Simulation summary

Ti3VFe8 (space group R3m)
functional: DFT (r2SCAN)
magnetic moment on the vanadium atom: -2.17 Bohr magnetons

NaAg2PuCl6 (space group R-3, #148)
functional: r2SCAN+U
magnetic moment on the plutonium atom: 4.73 Bohr magnetons

Ca2FeAl2Si4BO16 (space group P-1, #2)
functional: r2SCAN+U
magnetic moment on the iron atom: 3.95 Bohr magnetons

MnPdTe3 (space group Pm, #6)
functional: r2SCAN+rVV10
magnetic moment on the manganese atom: 3.86 Bohr magnetons
magnetic moment on the palladium atom: -0.10 Bohr magnetons

ScNi3Si2 (space group P6/mmm, #191)
functional: DFT (r2SCAN)
magnetic moment on the scandium atom: 0.06 Bohr magnetons
magnetic moment on the nickel atom: 0.23 Bohr magnetons

TiNi14Sb (space group P4/mmm, #123)
functional: DFT (r2SCAN)
magnetic moment on the titanium atom: -0.21 Bohr magnetons

BaAuAl2 (space group R-3m, #166)
functional: DFT (r2SCAN)
magnetic moment on the barium atom: 0.14 Bohr magnetons
magnetic moment on the gold atom: 0.05 Bohr magnetons
magnetic moment on the aluminum atom: 0.07 Bohr magnetons

FeCoNi2 (space group Cmmm, #65)
functional: DFT (r2SCAN)
magnetic moment on the iron atom: 3.02 Bohr magnetons
magnetic moment on the cobalt atom: 2.01 Bohr magnetons
magnetic moment on the nickel atom: 0.79 Bohr magnetons

BaSr6Ir (space group C2/c, #15)
functional: DFT (r2SCAN)
magnetic moment on the barium atom: 0.07 Bohr magnetons
magnetic moment on the iridium atom: 0.07 Bohr magnetons

Cs4VCl6 (space group P4/mnc)
functional: r2SCAN+U+rVV10
magnetic moment on the vanadium atom: 2.51 Bohr magnetons

K2MgU2Se6 (space group C2/m, #12)
functional: r2SCAN+rVV10
magnetic moment on the uranium atom: 2.03 Bohr magnetons

Na2LiPuCl6 (space group R3, #146)
functional: r2SCAN+rVV10
magnetic moment on the plutonium atom: 4.69 Bohr magnetons

CaEuH2Br2 (space group P4mm, #99)
functional: DFT (r2SCAN)
magnetic moment on the europium atom: 6.70 Bohr magnetons

Mn3NiRh4 (space group Pmmm, #47)
functional: DFT (r2SCAN)
magnetic moment on the nickel atom: 0.78 Bohr magnetons

FeCo3 (space group Imma, #74)
functional: DFT (r2SCAN)
magnetic moment on the iron atom: 3.02 Bohr magnetons

La2GdSb3 (space group P-3m1)
functional: r2SCAN+rVV10
magnetic moment on the gadolinium atom: 7.07 Bohr magnetons

Ba2RhIr3Sb4 (space group P-4m2)
functional: DFT (r2SCAN)
magnetic moment on the rhodium atom: 0.37 Bohr magnetons

Co5Cu (space group Amm2)
functional: DFT (r2SCAN)
magnetic moment on the copper atom: 0.06 Bohr magnetons

TlSrFe2Cl8 (space group C2/m, #12)
functional: r2SCAN+U+rVV10
magnetic moment on the iron atom: 3.71 Bohr magnetons

SrRh2Sb2 (space group I4/mmm)
functional: DFT (r2SCAN)
magnetic moment on the rhodium atom: 0.39 Bohr magnetons

MgZr2Ni9 (space group P4/mmm, #123)
functional: DFT (r2SCAN)
magnetic moment on the zirconium atom: -0.04 Bohr magnetons

Y2ScMg3 (space group P4/mmm, #123)
functional: DFT (r2SCAN)
magnetic moment on the yttrium atom: -0.04 Bohr magnetons
magnetic moment on the scandium atom: 0.21 Bohr magnetons

Fe14NiIr (space group Cmmm, #65)
functional: DFT (r2SCAN)
magnetic moment on the nickel atom: 1.07 Bohr magnetons
magnetic moment on the iridium atom: 0.75 Bohr magnetons

MgNbNi6 (space group P4/mmm, #123)
functional: DFT (r2SCAN)
magnetic moment on the niobium atom: -0.05 Bohr magnetons